RuPt2Cd (P4/mmm) | HISS | calculated bandgap: 0.00 eV
tetragonal Cd$_{2}$MgBeTe$_{4}$ (No. 111) | DD-r2SCANH | calculated direct gap E$_{g}$,dir: 2.731 eV
orthorhombic ordered Mg$_{0.75}$Zn$_{0.25}$O (No. 47), pressure: 12 GPa | WC | calculated bandgap: 3.38 eV
cubic ordered Ba$_{0.75}$Sr$_{0.25}$O (No. 221), strained +3% in shear between [110] and [001] | rigid-ion Morse (force field) | E(ε) − E(0): 1.069 meV per atom | stress in shear: 0.573 GPa